At the HSE06 level, a Si vacancy with added H near the interface of HfO2/SiO2 on Si(001) (3.0 Å into the Si from interface 1, the upper (001) face of Si against SiO2) (remark: one site in one model) shows a net spin magnetic moment in charge state +1 of 0.00 μ_B, a length of the shortest bond formed by the H atom, with Si, charge state +1 of 1.487 Å and an IAO partial charge on H (charge state +1) of -0.09 e.
At the HSE06 level, V_Si near the HfO₂/Si(001) interface (3.0 Å into the Si from interface 2, the lower (001) face of Si against HfO2, at a site bonded to 4 Si) (remark: one site in one model; a broken-symmetry spin state) shows a net spin magnetic moment in charge state 0 of 0.00 μ_B, a shortest Si-Si distance across the vacancy in charge state 0 of 2.61 Å and a maximum on-site spin moment from Hirshfeld partitioning, on Si, charge state 0 of -0.56 μ_B.
At the HSE06 level, an N vacancy near the interface of SiO2 on the polar faces of Al0.25Ga0.75N (5.9 Å into the Al0.25Ga0.75N from interface 2, the N face, (000-1), of Al0.25Ga0.75N against SiO2, at a site bonded to 2 Al + 2 Ga) (remark: one site in one model) shows a net spin magnetic moment in charge state 0 of 1 μ_B, a closest Al···Ga approach across the vacancy at charge state 0 of 2.91 Å and a maximum on-site spin moment from Hirshfeld partitioning, on Ga, charge state 0 of 0.20 μ_B.
According to HSE06, near-interface O_C–H complex in the SiO₂/4H-SiC(11-20) system (distance 2.5 Å from interface 1 into 4H-SiC) (remark: one site in one model) has a net spin magnetic moment in charge state 0 of 1 μ_B and a maximum on-site spin moment from Hirshfeld partitioning, on Si, charge state 0 of 0.41 μ_B.
According to HSE06, carbon on the oxygen site with added hydrogen near the interface of a-SiO₂ on a-InGaZnO₄ (2.2 angstroms inside the InGaZnO₄ (amorphous) from interface 2) (remark: one site in one model) has a net spin magnetic moment in charge state 0 of 1 μ_B and a maximum on-site spin moment from Hirshfeld partitioning, on C, charge state 0 of 0.56 μ_B.
According to HSE06, V_P + H near the interface of In₀.₅Ga₀.₅As strained to the in-plane lattice of InP(001) (2.3 Å from interface 1 on the InP side) (remark: one site in one model) has a net spin magnetic moment in charge state -2 of 0.00 μ_B, a length of the shortest bond formed by the H atom, with In, charge state -2 of 1.740 Å and an IAO partial charge on H (charge state -2) of -0.15 e.
At the HSE06 level, interstitial O near the interface of Al2O3 on Al0.25Ga0.75N(0001) (3.8 Å into the amorphous Al2O3 from interface 1, the Ga face, (0001), of Al0.25Ga0.75N against Al2O3, bonded to 2 Al + 1 O at charge 0, bonded to 3 Al at charge -2) (remark: one site in one model) shows a net spin magnetic moment in charge state 0 of 0.00 μ_B, a shortest bond distance from the O atom, to a neighboring O, charge state 0 of 1.456 Å and an IAO partial charge on O (charge state 0) of -0.43 e.
At the HSE06 level, Sb on Si's site near the interface of Si4O5N2 on Si(001) (1.2 Å into the amorphous Si4O5N2 from interface 2, at a site bonded to 1 N + 3 O) (remark: one site in one model) shows a net spin magnetic moment in charge state 0 of 1 μ_B, a length of the shortest bond formed by the Sb atom, with O, charge state 0 of 2.033 Å, an IAO partial charge on Sb (charge state 0) of 0.94 e and a maximum on-site spin moment from Hirshfeld partitioning, on Sb, charge state 0 of 0.27 μ_B.
At the HSE06 level, a silicon vacancy (V_Si) near the interface of SiO₂ with (110)-oriented Si₀.₇₅Ge₀.₂₅ coherently strained to silicon (in the Si₀.₇₅Ge₀.₂₅, 8.5 Å away from interface 2, site bonded to 1 germanium and 3 silicon atoms) (remark: one site in one model) shows a net spin magnetic moment in charge state -2 of 0.00 μ_B and a closest Si···Ge approach across the vacancy at charge state -2 of 2.65 Å.
At the HSE06 level, H interstitial near the amorphous La₂O₃/amorphous HfO₂ interface (on the a-La₂O₃ side, 1.2 Å from interface 1, bonds: 1 O at charge +1, 3 La at charge -1) (remark: one site in one model) shows a net spin magnetic moment in charge state -1 of 0.00 μ_B, a length of the shortest bond formed by the H atom, with La, charge state -1 of 2.446 Å and an IAO partial charge on H (charge state -1) of -0.31 e.
According to HSE06, interstitial H near the amorphous SiO₂/β-Ga₂O₃(-201) interface (on the a-SiO₂ side, 1.6 Å from interface 2, bonds: 1 O at charge +1, 1 Ga at charge -1) (remark: one site in one model) has a net spin magnetic moment in charge state -1 of 0.00 μ_B, a length of the shortest bond formed by the H atom, with Ga, charge state -1 of 1.525 Å and an IAO partial charge on H (charge state -1) of -0.12 e.
At the HSE06 level, a regular Hf atom (as a self-trapping site) near the interface of amorphous HfO2 on amorphous In3GaZn2O8 (4.0 Å from interface 2 in a-HfO₂, coordinated by 5 O) (remark: one site in one model) shows a net spin magnetic moment in charge state 0 of 0.00 μ_B.
According to HSE06, near-interface O interstitial in HfO₂/Ge(001) (0.5 Å into the Ge from interface 1, the upper (001) face of Ge against HfO2, bonded to 2 Ge at charge +2, bonded to 1 Ge + 1 Hf at charge -2) (remark: one site in one model; the defect moves or rebonds away from this site; its depth differs with its charge) has a net spin magnetic moment in charge state -1 of 1 μ_B, a length of the shortest bond formed by the O atom, with Ge, charge state -1 of 1.721 Å, an IAO partial charge on O (charge state -1) of -0.83 e and a maximum on-site spin moment from Hirshfeld partitioning, on Ge, charge state -1 of 0.41 μ_B.
According to HSE06, threefold-coordinated Si (three Si neighbours) with added O near the interface of nitrogen-incorporated SiO₂ on Si(001) (1.4 Å from interface 1 on the Si side) (remark: one site in one model; the passivant also bonds to other atoms; the defect moves or rebonds away from this site) has a net spin magnetic moment in charge state 0 of 1 μ_B, a length of the shortest bond formed by the O atom, with Si, charge state 0 of 1.633 Å, an IAO partial charge on O (charge state 0) of -0.87 e and a maximum on-site spin moment from Hirshfeld partitioning, on Si, charge state 0 of 0.55 μ_B.
At the HSE06 level, V_O with added F near the a-ZrO₂/a-Al₂O₃ interface (0.9 angstroms inside the Al₂O₃ (amorphous) from interface 1) (remark: one site in one model) shows a net spin magnetic moment in charge state 0 of 1 μ_B, a length of the shortest bond formed by the F atom, with Al, charge state 0 of 1.751 Å, an IAO partial charge on F (charge state 0) of -0.53 e and a maximum on-site spin moment from Hirshfeld partitioning, on Zr, charge state 0 of 0.33 μ_B.
According to HSE06, an O vacancy with added 2 H near the interface of amorphous HfO2 on amorphous SiO2 (model 2) (0.3 Å into the amorphous HfO2 from interface 1) (remark: one site in one model; the passivant doesn't stay bonded at the defect) has a net spin magnetic moment in charge state +3 of 1 μ_B and a maximum on-site spin moment from Hirshfeld partitioning, on Hf, charge state +3 of 0.37 μ_B.
According to HSE06, a Ge dangling bond (backed by two Ge and one O) with added NH2 near the interface of Al2O3 on Ge(001) (0.8 Å into the Ge from interface 1, the upper (001) face of Ge against Al2O3) (remark: one site in one model; the passivant also bonds to other atoms) has a net spin magnetic moment in charge state 0 of 0.00 μ_B.
According to rev-vdW-DF2 on r²SCAN+rVV10 geometries, one H atom on free-standing monolayer 1H-WSe2 with one Se vacancy in the upper face (at the transition state for passing through) (remark: the highest hop lies on one face, not in the crossing) has a total magnetic moment μ_tot (spin contribution) of 1 μ_B.
At the r²SCAN+rVV10 level, the system of one Br atom and a single unsupported 1H-MoS₂ sheet without defects (at the maximum of the minimum-energy path through the sheet) (remark: bonds of the sheet break open; new bonds form within the sheet; the top may be in a higher spin state) shows a total magnetic moment μ_tot (spin contribution) of 1 μ_B.
At the HSE06 level, N substituting for the Si atom at a dangling-bond site (three Si back bonds) near the Si₂N₂O/Si(001) interface (1.0 Å from interface 2 on the Si side) (remark: one site in one model) shows a net spin magnetic moment in charge state -1 of 1 μ_B, a length of the shortest bond formed by the N atom, with Si, charge state -1 of 1.671 Å, an IAO partial charge on N (charge state -1) of -1.08 e and a maximum on-site spin moment from Hirshfeld partitioning, on Si, charge state -1 of 0.52 μ_B.
At the HSE06 level, C on Si's site near the interface of SiO2 on Si3N4 (1.8 Å into the amorphous SiO2 from interface 2, at a site bonded to 1 N + 3 O) (remark: one site in one model; its depth differs with its charge) shows a net spin magnetic moment in charge state -1 of 1 μ_B, a length of the shortest bond formed by the C atom, with O, charge state -1 of 1.334 Å, an IAO partial charge on C (charge state -1) of 0.40 e and a maximum on-site spin moment from Hirshfeld partitioning, on C, charge state -1 of 0.55 μ_B.
According to HSE06, a V_N–2H complex near the Si₃N₄/Si(001) interface (0.3 angstroms inside the Si₃N₄ (amorphous) from interface 1) (remark: one site in one model; the passivant doesn't stay bonded at the defect) has a net spin magnetic moment in charge state +3 of 0.00 μ_B.
According to HSE06, nitrogen vacancy near the Al₂SiO₅/GaN(0001) interface (4.1 Å into GaN from interface 1, Ga-polarity (0001) face of GaN touching Al₂SiO₅, 4 bonds to Ga) (remark: one site in one model) has a net spin magnetic moment in charge state +3 of 0.00 μ_B and a shortest Ga-Ga distance across the vacancy in charge state +3 of 3.83 Å.
According to HSE06, V_O with added N near the a-HfO₂/a-InGaZn₄O₇ interface (0.9 angstroms inside the InGaZn₄O₇ (amorphous) from interface 2) (remark: one site in one model) has a net spin magnetic moment in charge state +5 of 0.00 μ_B, a length of the shortest bond formed by the N atom, with O, charge state +5 of 1.230 Å and an IAO partial charge on N (charge state +5) of 0.28 e.